Calculated properties

| Formula | Space group | System | Method | Remark | Result |
|---|---|---|---|---|---|
| In4AsP3 | P-43m | - | hybrid DFT (HSE06) | - | computed bandgap energy 0.97 eV |
| Bi2TeI | R-3m | substitutional arsenic impurity at the tellurium site (AsTe), 1/8 substitution | r2SCAN+D3(BJ) | - | a-axis lattice constant 4.372 Å; unit-cell parameter c 54.19 Å; ⟨dNN⟩ (dopant site, 3-fold coordination) 2.832 Å; ΔV_atom/V_atom -2.311 % |
| MnZnTe2 | R3m | (11-20) surface, 4.3 Å film | PET-OMat-S (machine-learned potential) | not the ground state | surface energy 0.24 J/m² |
| NbTaSb2 | Imm2 | (0 1 0)-oriented surface, thickness t = 9.3 Å | PET-OMAD-S (machine-learned potential) | - | surface energy 1.87 J/m² |
| SnMg2SiO6 | R3 | - | RPBE | - | electron effective mass m* 0.38 m₀ |
| LiBC | P63/mmc | neutral B-on-C antisite, 54-atom cell, from the pure elements | DFT-PBE | - | defect formation enthalpy ΔHf 2.13 eV |
| Sn4Se5S3 | P1 | - | PET-MAD-S 1.6 (machine-learned potential) | - | heat of formation -0.40 eV atom⁻¹ |
| PtSn2S3Se3 | Cm | freestanding sheet, 1-layer slab | HSE06@PBE | doubtful | CBM depth below vacuum 4.50 eV |